Calculated properties

Calculations on cubic MgNbF₆ with DFT-r2SCAN yield a calculated density of 3.09 g/cm3 and a cohesive energy (E_coh) of 5.15 eV/atom.

With r2SCAN+U, we obtain for CoSi₂O₅ (Pc, #7) a calculated density of 2.99 g/cm3 and a formation energy with respect to competing phases of 17 meV per atom.

Calculations on tetragonal palladous oxide (spin-unpolarized) with DFT-r2SCAN yield a calculated density of 8.13 g/cm3, a cohesive energy (E_coh) of 4.06 eV/atom and a density of states at the Fermi level of 0.19 per eV per atom. As measured, PdO (P42/mmc) has a density of 8.3 g/cm³ and a cohesive energy of 741 kJ/mol (heats of formation).

Calculations on BiCdO₂Br (Cmcm, #63) with vdW-DF3-opt2 yield a calculated density of 7.48 g/cm3 and a formation energy with respect to competing phases of 46 meV per atom.

With r2SCAN+rVV10, we obtain for FrCaI₃ (Pnma, #62) a calculated density of 4.85 g/cm3.

Calculations on Sc₂ZnIn (Fm3̄m, #225) with DFT-r2SCAN yield a calculated density of 5.48 g/cm3, a cohesive energy (E_coh) of 3.44 eV/atom and a density of states at the Fermi level of 0.76 per eV per atom.

With DFT-PBE, we obtain for Ba7Se2Cl10 (C2/m) a calculated density of 3.53 g/cm3, a formation energy with respect to competing phases of 47 meV per atom and a cohesive energy (E_coh) of 4.19 eV/atom.

Calculations on CaCu₃Ni₄O₁₂ (Im3̄, #204) (spin-unpolarized) with DFT-r2SCAN yield a calculated density of 6.06 g/cm3, a cohesive energy (E_coh) of 4.44 eV/atom and a density of states at the Fermi level of 0.476 per eV per atom.

Calculations on GdCu₂I₅ (C2/c, #15) with r2SCAN+rVV10 yield a calculated density of 5.67 g/cm3, a formation energy with respect to competing phases of 18 meV per atom and a cohesive energy (E_coh) of 3.35 eV/atom.

Calculations on NiPd₃Cu₄ (Im3̄m, #229) with DFT-r2SCAN yield a calculated density of 10.29 g/cm3, a formation energy with respect to competing phases of 69 meV per atom, a cohesive energy (E_coh) of 4.10 eV/atom and a density of states at the Fermi level of 0.39 per eV per atom.

Calculations on GeI₄ (tetraiodogermane) (I4̄3m, #217) with r2SCAN+rVV10 yield a calculated density of 3.91 g/cm3, a formation energy with respect to competing phases of 46 meV per atom and a cohesive energy (E_coh) of 2.23 eV/atom. Experiment gives GeI4 (Pa-3) a cohesive energy of 1.92 eV per atom (heats of formation). Experiment gives GeI4 (cubic, Pa-3) a density of 4.322 g/cm³ (299 K).

With HSEsol, we obtain for NbS4 (C2/m) a calculated density of 3.13 g/cm3 and a formation energy with respect to competing phases of 262 meV per atom. In experiments on NbS4 (amorphous), the density is 3.38 g/cm³ (mechanochemically prepared powder, gas pycnometry).

Calculations on Mn₃SeS₂ (Cmc2₁, #36) with DFT-r2SCAN yield a calculated density of 3.78 g/cm3, a formation energy with respect to competing phases of 6 meV per atom and a cohesive energy (E_coh) of 4.08 eV/atom.

Calculations on TiNb₆Be (Pm3̄, #200) with DFT-r2SCAN yield a calculated density of 7.47 g/cm3, a formation energy with respect to competing phases of 104 meV per atom, a cohesive energy (E_coh) of 5.83 eV/atom and a density of states at the Fermi level of 1.07 per eV per atom.

With r2SCAN+rVV10, we obtain for Li₂PbF₆ (lithium hexafluoroplumbate(IV)) (R3̄, #148) a calculated density of 5.17 g/cm3, a formation energy with respect to competing phases of 106 meV per atom and a cohesive energy (E_coh) of 3.86 eV/atom.

With r2SCAN+rVV10, we obtain for CsPO₃ (caesium metaphosphate) (Pnma, #62) a calculated density of 3.71 g/cm3, a formation energy with respect to competing phases of 19 meV per atom and a cohesive energy (E_coh) of 5.05 eV/atom.